When tetragonal Al1 W1 (No. 129) is calculated with LDA, the density of states within about 0.2 eV of the Fermi level is 0.476 states/eV per atom and the mean Fermi velocity is 4.589 10⁵ m/s.

We ran PBEsol on tetragonal Fe1 Ir1 La1 Si2 (No. 119) and found that its density of states within about 0.2 eV of the Fermi level is 0.553 states/eV per atom, its shear modulus (Hill average) is 90.10 GPa, its Young's modulus (Hill average) is 224.0 GPa, its elastic constant C11 is 271.1 GPa, its elastic constant C12 is 110.0 GPa and its elastic constant C13 is 93.23 GPa.

When orthorhombic Ni1 O1 Zr3 (No. 63) (+1.5% biaxial strain in the (010) plane) is calculated with WC, the density of states within about 0.2 eV of the Fermi level is 0.700 states/eV per atom.

We ran r2SCAN on hexagonal Al2 Ba1 Rh3 (No. 191) (on the lattice of BaRh3Sn2) (remark: doubtful: the k-mesh, or the interpolation on it, may be too coarse) and found that its density of states within about 0.2 eV of the Fermi level is 0.519 states/eV per atom.

When tetragonal GeP is calculated with LDA (VWN), the density of states within about 0.2 eV of the Fermi level is 0.215 states/eV per atom and the mean Fermi velocity is 14.31 10⁵ m/s.

When rhombohedral ordered Sr$_{0.5}$Ca$_{0.5}$Cl (No. 166) is calculated with PBEsol, the density of states within about 0.2 eV of the Fermi level is 0.415 states/eV per atom, the mean Fermi velocity is 2.627 10⁵ m/s, the shear modulus (Hill average) is 7.30 GPa, the Young's modulus (Hill average) is 20.00 GPa, the elastic constant C11 is 35.03 GPa and the elastic constant C12 is 16.15 GPa.

When SrAuSb (P-6m2) is calculated with optB88-vdW, the density of states within about 0.2 eV of the Fermi level is 0.068 states/eV per atom.

We ran revTPSS on hexagonal Co2 Ge1 Ni1 Si1 (No. 187) and found that its density of states within about 0.2 eV of the Fermi level is 0.877 states/eV per atom.

When tetragonal Au1 Hf1 (No. 129) (on the lattice of TaAu) is calculated with MS2, the density of states within about 0.2 eV of the Fermi level is 0.591 states/eV per atom.

When orthorhombic C1 Ga1 Ti3 (No. 63) (-1.6% uniaxial strain along [001]) is calculated with r2SCAN+SOC, the density of states within about 0.2 eV of the Fermi level is 0.616 states/eV per atom, the energy relative to the unstrained cell is 3.484 meV/atom and the uniaxial stress, positive in tension is -5.035 GPa.

When RuPdO2 (R-3m) is calculated with HISS+SOC, the density of states within about 0.2 eV of the Fermi level is 0.691 states/eV per atom and the mean Fermi velocity is 2.484 10⁵ m/s.

When delafossite PdCoO2 (R-3m) (-1.2% biaxial strain in the (0001) plane) is calculated with LDA, the density of states within about 0.2 eV of the Fermi level is 0.151 states/eV per atom, the mean Fermi velocity is 5.562 10⁵ m/s, the energy relative to the unstrained cell is 4.032 meV/atom and the mean in-plane stress, positive in tension is -5.286 GPa.

When rhombohedral Hf2 N1 Pd1 (No. 160) is calculated with HSE06, the density of states within about 0.2 eV of the Fermi level is 0.437 states/eV per atom and the mean Fermi velocity is 3.768 10⁵ m/s.

When cubic Al4 La1 Y1 (No. 216) (on the lattice of YScAl4) is calculated with SOGGA, the density of states within about 0.2 eV of the Fermi level is 0.648 states/eV per atom.

We ran HSE06 on trigonal Cu2 Ge2 La1 Mg1 (No. 164) and found that its density of states within about 0.2 eV of the Fermi level is 0.335 states/eV per atom.

When HfNbInC (P-3m1) is calculated with optB88-vdW, the density of states within about 0.2 eV of the Fermi level is 0.284 states/eV per atom.